Simulation summary

- Ag5Al7 (Pm, No. 6): r2SCAN meta-GGA real part ε1 of the complex permittivity for 633 nm light -22, ε″(633 nm) 23
- Mg2Pd2Ga (C2/c): r2SCAN meta-GGA real part ε1 of the complex permittivity for 633 nm light -10, ε″(633 nm) 17
- Bi3Pt3Sr (P63/m, No. 176): r2SCAN+rVV10 real part ε1 of the complex permittivity for 633 nm light 2.2, ε″(633 nm) 19
- Ba2IrNZn (P4/mmm, No. 123): r2SCAN+rVV10 real part ε1 of the complex permittivity for 633 nm light -3.6, ε″(633 nm) 8.9
- HfInMgZn (Pmmm, No. 47): r2SCAN meta-GGA real part ε1 of the complex permittivity for 633 nm light 3.7, ε″(633 nm) 20
- Ga9Ru5Sr2 (I4/mmm, No. 139): r2SCAN meta-GGA real part ε1 of the complex permittivity for 633 nm light 7.5, ε″(633 nm) 21
- Sr3Pt2Ge4 (C2/m): r2SCAN meta-GGA real part ε1 of the complex permittivity for 633 nm light 4.4, ε″(633 nm) 13
- LaIr3B2 (P6/mmm): r2SCAN meta-GGA real part ε1 of the complex permittivity for 633 nm light 6.7, ε″(633 nm) 24
- CuMg5 (P4/mmm, No. 123): r2SCAN meta-GGA real part ε1 of the complex permittivity for 633 nm light -31, ε″(633 nm) 12
- B3Ni6Pt (P21/m, No. 11): r2SCAN meta-GGA real part ε1 of the complex permittivity for 633 nm light -4.6, ε″(633 nm) 20
- Hf3Te4 (C2/m): r2SCAN+rVV10 real part ε1 of the complex permittivity for 633 nm light 6.5, ε″(633 nm) 6.2
- BaRhAs (P213): r2SCAN+rVV10 real part ε1 of the complex permittivity for 633 nm light 6.5, ε″(633 nm) 20
- Ga3Rh2Sr (P6/mmm, No. 191): r2SCAN meta-GGA real part ε1 of the complex permittivity for 633 nm light 0.40, ε″(633 nm) 8.7
- Ga2HfZn2 (Cmcm, No. 63): r2SCAN meta-GGA real part ε1 of the complex permittivity for 633 nm light 2.3, ε″(633 nm) 24
- AsCa2InSb (P21/m, No. 11): r2SCAN+rVV10 real part ε1 of the complex permittivity for 633 nm light 2.6, ε″(633 nm) 7.2
- C2GeSnV4 (P-6m2, No. 187): r2SCAN meta-GGA real part ε1 of the complex permittivity for 633 nm light 2.4, ε″(633 nm) 18
- Ge2Pd4Sc3Si2 (Immm, No. 71): r2SCAN meta-GGA real part ε1 of the complex permittivity for 633 nm light 6.5, ε″(633 nm) 19
- AuPdSb2Sr2 (P-6m2, No. 187): r2SCAN+rVV10 real part ε1 of the complex permittivity for 633 nm light 7.2, ε″(633 nm) 12
- Al6Ga2Sc (C2/m, No. 12): r2SCAN meta-GGA real part ε1 of the complex permittivity for 633 nm light -25, ε″(633 nm) 39
- Ni5Sr2Zn12 (R-3m, No. 166): r2SCAN meta-GGA real part ε1 of the complex permittivity for 633 nm light -6.8, ε″(633 nm) 16
- Co3FeHf4 (I4/mmm, No. 139): r2SCAN meta-GGA real part ε1 of the complex permittivity for 633 nm light 11, ε″(633 nm) 15
- MgPdZn3 (P21/m): r2SCAN meta-GGA real part ε1 of the complex permittivity for 633 nm light -17, ε″(633 nm) 17
- MgAg2In (Fm-3m): r2SCAN meta-GGA real part ε1 of the complex permittivity for 633 nm light -3.6, ε″(633 nm) 32
- La2NiRu (P21/m, No. 11): r2SCAN meta-GGA real part ε1 of the complex permittivity for 633 nm light -3.4, ε″(633 nm) 29
- AgCuY2 (Fm-3m, No. 225): r2SCAN meta-GGA real part ε1 of the complex permittivity for 633 nm light -3.2, ε″(633 nm) 6.0
- WCo3 (Pm-3m): r2SCAN meta-GGA real part ε1 of the complex permittivity for 633 nm light 5.2, ε″(633 nm) 65
- InRh2Sn (I4/mmm, No. 139): r2SCAN meta-GGA real part ε1 of the complex permittivity for 633 nm light 2.9, ε″(633 nm) 16
- InSn4Sr (F-43m, No. 216): r2SCAN meta-GGA real part ε1 of the complex permittivity for 633 nm light -21, ε″(633 nm) 22
- As4Ca2Ir3Rh (P-4m2, No. 115): r2SCAN meta-GGA real part ε1 of the complex permittivity for 633 nm light -4.9, ε″(633 nm) 15
- Ag8Mg3 (C2/m, No. 12): r2SCAN meta-GGA real part ε1 of the complex permittivity for 633 nm light -17, ε″(633 nm) 2.8
- Ba2CuMg6Zn (Fm-3m, No. 225): r2SCAN meta-GGA real part ε1 of the complex permittivity for 633 nm light -2.1, ε″(633 nm) 21
- BiCu4Mg (F-43m, No. 216): r2SCAN meta-GGA real part ε1 of the complex permittivity for 633 nm light -8.5, ε″(633 nm) 23